{"compound": "Ti3Nb3Si4", "space_group": "No. 38", "system": "Hf dopant on a Ti site (6-fold site), 1/9 substitution", "method": "r2SCAN meta-GGA", "substitution energy [eV]": 0.06}
{"compound": "AuF2", "space_group": "Cmce", "method": "SOGGA", "density of states within about 0.2 eV of the Fermi level [states/eV per atom]": 0.480}
{"compound": "Hf10Ga6N", "space_group": "P-31m", "method": "BEEF-vdW", "density of states within about 0.4 eV of the Fermi level [states/eV per atom]": 0.671}
{"compound": "Nb5Ga2Sb", "space_group": "I4/mcm", "system": "neutral Sb vacancy, 32-atom cell, from the pure elements", "method": "HSE06 hybrid DFT", "remark": "doubtful: it includes the strain energy of another functional's geometry", "formation energy [eV]": 5.64}
{"compound": "TiTaSnTe6", "space_group": "No. 1", "method": "HISS", "calculated band gap [eV]": 0.00}
{"compound": "Mg8SiSn3", "space_group": "No. 221", "method": "r2SCAN+D3(BJ)-ATM+SOC", "volume [Å³/atom]": 24.2}
{"compound": "MgZrAg(110) slab", "space_group": "No. 129", "system": "11.6 Å thick layer", "method": "rMS-RPBEl", "remark": "doubtful: it includes the strain energy of another functional's geometry", "surface energy [J/m2]": 1.30}
{"compound": "Mg8La(110) slab", "space_group": "No. 139", "system": "6.8 Å thick layer", "method": "DFT-LDA", "density of states within about 0.2 eV of the Fermi level [states/eV per atom]": 0.601}